First-principles data

H2 Se3 Te1 Y2 (Pm) / r²SCAN+D3(BJ) / highest Gamma-point phonon wavenumber of the calculated cell 2375 1/cm / mixing enthalpy with respect to P21/m YHSe₂ and P21/m YHTe₂ 27.40 meV per atom
W2CuRuIr2Rh2 (C222) / MACE-MPA-0 (machine-learned potential) / atomic volume 14.4 Å3/atom
Mg2Ge3O8 (C2/m) / r2SCAN / atomic volume 10.3 Å3/atom
Ba3 Se5 Ti1 (I4/mcm), in the unit cell of Ba₃SiSe₅ / MACE-MPA-0+D3(BJ) (machine-learned potential) / lowest zone-centre optic mode frequency (negative when imaginary) 43.41 1/cm
B1 C3 Hf2 Zr4 (C2) / r2SCAN / mean separation ⟨d⟩ between carbon and its 6 closest neighbors 2.327 angstrom / mean separation ⟨d⟩ between boron and its 6 closest neighbors 2.377 angstrom
Lu4 O14 Sc1 Ta2 Y1 (C2/m) / PBEsol / me* 1.06 m₀
Cd1 Hg1 S2 (Pmc2₁), in the unit cell of MgHgS₂ / SCAN+rVV10 / calculated VBM–CBM gap 0.67 eV
BaMgCu2Al2 (P-3m1) / r2SCAN / lowest zone-centre optic mode frequency (negative when imaginary) 74.34 1/cm
Cs2 F1 O3 Sb1 (I4mm) / PBEsol+D3 (remark: doubtful: the gap is so narrow that the bands may be inverted) / me* 0.44 m₀
LaHfC (Pmmn) / SG4 / atomic volume 21.0 Å3/atom
P1 Pt5 Ti1 (P4/mmm), [110]–[001] shear strain: +1.5% / PBEsol / lowest zone-centre optic mode frequency (negative when imaginary) 72.44 1/cm
Ti4VPd3 (P4/mmm) / HSE06 / atomic volume 15.3 Å3/atom
Ba1 Mg2 O3 (Immm), (010) plane strained biaxially by -1.5% / r2SCAN / strain energy 4.353 meV per atom / average in-plane stress (σxx + σyy)/2 (tensile > 0) -3.407 GPa
Ge2 Si3 Sn1 (I-4m2), uniaxial [001] strain of -2.4% / revM06 / calculated smallest valence-to-conduction band gap at the same k-point 1.777 eV
Ag1 Co4 Cu1 Ti6 (I4/mmm) / MACE-MPA-0 (machine-learned potential) / bulk elastic modulus 137 GPa
ScCdSn (Cmcm) / vdW-DF-C09 / average DOS within approximately ±0.4 eV of the Fermi level 0.486 states/eV per atom
Pd2 Rh1 Sn1 (P4/mmm), in the unit cell of RhNi₂Sn / r2SCAN / average nearest-neighbour interatomic distance 2.662 angstrom / average distance from the Pd site to its 12 nearest neighbors 2.678 angstrom
LiTaN2 (I-42d) / PBEsol / atomic volume 12.9 Å3/atom
Ga2STe2 (Imm2) / HSE12 / calculated smallest valence-to-conduction band gap at the same k-point 2.730 eV
Hg4 S1 Te3 (C2/m) / HSE06 / average DOS within approximately ±0.2 eV of the Fermi level 0.396 states/eV per atom
BaCaMgTe3 (Cmcm), +3% biaxial strain in the (100) plane, other dimensions held / r2SCAN (remark: without LO-TO splitting) / maximum zone-center phonon frequency (no LO-TO splitting) 273 1/cm
Sc2ZnGeO6 (R3) / LDA / enthalpy of formation -2.86 eV atom⁻¹
C1 Ga1 Ta1 Ti1 (P-3m1), (0001) plane strained biaxially by +1.5% / r²SCAN+SOC / average DOS within approximately ±0.2 eV of the Fermi level 0.310 states/eV per atom / strain energy 6.798 meV per atom / average in-plane stress (σxx + σyy)/2 (tensile > 0) 5.120 GPa
YCr2Ga2C (P4/mmm) / rSCAN / magnetic moment 0.56 μ_B/atom